* Hf5Si3N (P6_3/mcm): r2SCAN mass density 11.30 g cm⁻³, ΔE vs. competing phases -15 meV/atom, cohesive energy 6.72 eV per atom, DOS at EF 0.30 per eV per atom
* Ti3ZnO (P4/mbm): PBEsol mass density 5.65 g cm⁻³, ΔE vs. competing phases 35 meV/atom, DOS at EF 0.70 per eV per atom
* LaCdSbO (P4/nmm): r2SCAN mass density 6.99 g cm⁻³, ΔE vs. competing phases -34 meV/atom, cohesive energy 4.51 eV per atom
* Li2SrBi2 (P4/nmm): r2SCAN mass density 6.38 g cm⁻³, ΔE vs. competing phases 11 meV/atom, cohesive energy 2.67 eV per atom, DOS at EF 0.27 per eV per atom